Q: What does GGA-PBE give for In2B3PSb4 in R3m?
A: The cell volume per atom is 22.3 Å³ per atom.

Task: estimate the RPBE result for GeZn2O3 in Cm.
Answer: ΔE$_f$ -1.14 eV/atom

Q: What does MACE-MPA-0+D3(BJ) (machine-learned potential) give for ordered InP$_{0.5}$As$_{0.5}$ in No. 25?
A: The energy relative to the I$\bar{4}$2d ordering is 7.899 meV/atom.

Task: estimate the PET-OMAD-S (machine-learned potential) result for Co2 Ti1 V1 in No. 25 (+1.2% biaxial strain in the (001) plane).
Answer: cell volume per atom 12.1 Å³ per atom

Task: estimate the GGA-PBEsol result for I6 Pt1 Rb1 Tl1 in No. 216 (remark: without LO-TO splitting).
Answer: maximum zone-center phonon frequency (no LO-TO splitting) 187 1/cm

Task: estimate the GGA-PBE result for Hf2WVO8 in C2/m (-3% biaxial strain in the (001) plane, other dimensions held).
Answer: avg. NN distance r$_{NN}$ 1.973 Å, minimum first-shell coordination distance d$_{min}$ of W 1.945 Å and longest W bond length in the first coordination shell 1.964 Å

Q: What does r²SCAN give for ZrVS4 in P-3m1?
A: The computed energy band gap is 0.00 eV.

Task: estimate the revPBE result for a two-dimensional (2D) nanosheet of Sb2 Sn1 Te4.
Answer: ionisation energy 4.70 eV

Q: What does SevenNet-l3i5+D3(BJ) (machine-learned potential) give for I6 Li1 Na2 Sb1 in No. 83?
A: The cell volume per atom is 36.7 Å³ per atom.

Task: estimate the PBE+D3(BJ) result for S7 Se1 Sn2 Ti2 in No. 156 (+1.6% uniaxial strain along [1-100]).
Answer: cell volume per atom 21.1 Å³ per atom

Q: What does PET-OMat-S (machine-learned potential) give for β-moly disilicide (+1% biaxial strain in the (0001) plane)?
A: The lowest ω$_{opt}$(Γ) (< 0 if imaginary) is 176.9 1/cm.

Task: estimate the GFN1-xTB (tight binding) result for Mo1 S3 Se1 W1 in No. 8 (+3% biaxial strain in the (100) plane, other dimensions held) (remark: doubtful: it relaxed to a cell whose proportions differ from the given one's by over 8%).
Answer: computed energy band gap 0.69 eV

Q: What does GFN1-xTB (tight binding) give for As1 B3 P2 in No. 119 (+1% uniaxial strain along [100])?
A: The computed direct band gap is 1.891 eV.

Q: What does MS2 give for LaCu2 in P6/mmm?
A: The near-Fermi-level density of states (DOS, window half-width ≈ 0.2 eV) is 0.601 states/eV per atom.

Task: estimate the HSE06+D3(BJ) result for Au1 I4 In1 in No. 12 (at 3 GPa).
Answer: computed direct band gap 0.898 eV

Experimentally, WS2 (3R, R3m) at ambient pressure has an optical gap of 2.07 eV.
Task: estimate the HSE06@PBE result for 3R-tungsten(IV) sulfide (at 0.5 GPa).
Answer: computed energy band gap 1.43 eV

Q: What does r²SCAN give for K6IrCrF12 in R-3m?
A: The largest on-site spin moment is 2.746 μ_B.

Task: estimate the DFT-LDA result for MoCoNi2 in F-43m.
Answer: near-Fermi-level density of states (DOS, window half-width ≈ 0.2 eV) 1.246 states/eV per atom, Fermi velocity averaged over the Fermi surface 1.921 10⁵ m/s and largest on-site spin moment 0.000 μ_B

Q: What does GFN1-xTB (tight binding) give for Ta1 W7 in No. 10 (-0.75% uniaxial strain along [001])?
A: The E$_{strained}$ − E$_{unstrained}$ is 0.970 meV/atom and the uniaxial stress (tension positive) is -2.780 GPa.

Q: What does GGA-PBE give for Ag1 Mo1 in No. 65 (-1.2% uniaxial strain along [100])?
A: The cell volume per atom is 16.6 Å³ per atom.

Task: estimate the PW91 result for B4 Co1 Fe1 Mo4 in No. 83 (+1% biaxial strain in the (110) plane).
Answer: magnetic moment 0.20 μ_B/atom

Q: What does revPBE give for MoAs (molybdenum monoarsenide) in No. 109?
A: The cell volume per atom is 16.6 Å³ per atom.

Q: What does r²SCAN give for fluorite-type Al$_2$Cu (-1% biaxial strain in the (001) plane)?
A: The lowest ω$_{opt}$(Γ) (< 0 if imaginary) is 273.5 1/cm.

Q: What does GGA-PBE give for ScAlO3 in R3c (+3% biaxial strain in the (0001) plane)?
A: The E$_{strained}$ − E$_{unstrained}$ is 24.48 meV/atom and the average of the two in-plane principal stresses (tension taken as positive) is 12.53 GPa.